{"formula": "monoclinic ZrO2", "sg": "P21/c", "case": "Mg on Zr's site next to N on O's site, in its lowest form at each charge", "xc": "DD-r2SCAN", "remark": "the supercell may bias an open shell's anisotropy; not checked against measurements", "biaxial strain coefficient of the formation energy ((001) plane, tensile strain positive) in charge state +2, Fermi energy at the valence-band maximum [meV/%]": -81, "formation energy change per unit tensile strain under [100] uniaxial stress, q = +2, E_F at the valence band maximum [meV/%]": -11}